Calculated properties

CAsF5N2OTe2 in P21/c, No. 14; HISS; calculated smallest direct gap: 2.391 eV